Q: What does HSE06+D3(BJ)-ATM give for a sheet of Sn2AsPCl2 in Pm (1 layer) (remark: doubtful)?
A: The ionization potential (IP) is 6.3 eV.

Q: What does DFT-PBE give for a slab model of the (110) surface of zinc sulfide (with a thickness of about 10 Å)?
A: The ionization potential (IP) is 6.0 eV.

Q: What does DFT (LDA) give for orthorhombic Cs2Pb2Cl3I3 in Pmmm?
A: The hole conductivity effective mass (directional harmonic mean) is 0.141 m_e.

Q: What does DFT-PBEsol give for orthorhombic Sn2GeSiO8 in Imm2?
A: The volume is 10 Å³/atom.